formula & symmetry & system & functional & remark & electron affinity [eV] \\
\hline
ZrO2 & - & (101) film, about 15 Å thick, with S for the outermost O & PBEsol & - & 5.0 \\
(001)-oriented tetragonal lead(II) tungstate surface & - & 8.9 Å film & WC & - & 3.9 \\
(010)-oriented Zn2SSe surface & Pmc2_1 & 13.7 Å film & PBE0@PBE & - & 3.4 \\
Sb3GaSe2S2Te2 & - & nanosheet & HSE06 & doubtful & 4.4 \\